First-principles data

- monoclinic ScGe2SbSe2S3 (Cm): HSE (remark: doubtful: the cell and its end members may not have kept one structure) energy relative to the composition-weighted average of ScGe2SbSe5 and ScGe2SbS5 in their Cm forms 6.364 meV per atom